Computed values

CuMnP₂Se₆ (C2) / r2SCAN+rVV10 / states at the Fermi level 0.33 per eV per atom
Tb4FeGa12 (Im-3m) / r²SCAN / states at the Fermi level 0.25 per eV per atom
SrAg₆Al₄ (P6̄m2) / r²SCAN / states at the Fermi level 0.37 per eV per atom
La₂PdAl₄Ge₂ (I4/mmm) / r²SCAN / states at the Fermi level 0.46 per eV per atom
BaAg (Pm3̄m) / r²SCAN / states at the Fermi level 0.94 per eV per atom
HfVMo (Imma) / r²SCAN / states at the Fermi level 1.11 per eV per atom
V₅Pd₄Pt (P4/mmm) / r²SCAN / states at the Fermi level 1.00 per eV per atom
Pb₃Sn₄S₈ (C2/m) / r2SCAN+rVV10 / states at the Fermi level 0.019 per eV per atom
Ba₂PdCuBi₂ (P6̄m2) / r2SCAN+rVV10 / states at the Fermi level 0.25 per eV per atom
Ca₂La₃Rh₂ (C2/m) / r²SCAN / states at the Fermi level 0.63 per eV per atom
Hf5Zn (P4/mmm) / r²SCAN / states at the Fermi level 1.12 per eV per atom
ScMgPd₄Ga₂ (P4/mmm) / r²SCAN / states at the Fermi level 0.47 per eV per atom
Cu₅Ag (Pmmm) / r²SCAN / states at the Fermi level 0.28 per eV per atom
Ca₅Au₂In (I4/mcm) / r²SCAN / states at the Fermi level 0.54 per eV per atom
Tm3Ni6Si2 (Im-3m) / r²SCAN / states at the Fermi level 0.26 per eV per atom
NiCoS₄ (P2/m) / r2SCAN+rVV10 / states at the Fermi level 0.26 per eV per atom
CrTa₄S₈ (P6₃/mmc) / r²SCAN / states at the Fermi level 0.22 per eV per atom
SrY2Al9 (R-3m) / r²SCAN / states at the Fermi level 0.36 per eV per atom
SrPd₄Te₂ (P4₂/mnm) / r²SCAN / states at the Fermi level 0.49 per eV per atom
Mg6PtGa2 (P-62m) / r²SCAN / states at the Fermi level 0.35 per eV per atom
Ca₃Cu₃Si (C2/m) / r²SCAN / states at the Fermi level 0.45 per eV per atom
ScZrZn17 (R3m) / r²SCAN / states at the Fermi level 0.20 per eV per atom
ScZrNiCu (F4̄3m) / r²SCAN / states at the Fermi level 0.74 per eV per atom
Hf₂Co₃Si₄ (Pbcn) / r²SCAN / states at the Fermi level 0.50 per eV per atom
Ba₆Rh₅O₁₆ (Cmce) / r²SCAN / states at the Fermi level 0.25 per eV per atom
Nb₂CoPt₅ (Amm2) / r²SCAN / states at the Fermi level 0.38 per eV per atom
Sc₃Mg₃Pt₂Au (P6̄2m) / r²SCAN / states at the Fermi level 0.84 per eV per atom
Sr2Cu3AuAs4 (P-4m2) / r²SCAN / states at the Fermi level 0.37 per eV per atom
La2Sc2O5 (Imma) / r²SCAN / states at the Fermi level 0.044 per eV per atom
Ca₂Rh₄PdAs₃ (P4̄m2) / r²SCAN / states at the Fermi level 0.68 per eV per atom
NaIn (Fd3̄m) / r²SCAN / states at the Fermi level 0.14 per eV per atom
Cu₂Ag₂Zn₃ (C2/m) / r²SCAN / states at the Fermi level 0.26 per eV per atom